{"formula": "rhombohedral Rb4La3SbS8", "sg": "#166", "xc": "r2SCAN+rVV10 shifted to the HSE06 gap", "n_∞": 2.32, "electronic dielectric constant": 5.40, "optical constant n at 589 nm": 2.51, "Δn(λ → ∞)": 0.177, "589 nm birefringence": 0.253, "Abbe number": 8.3}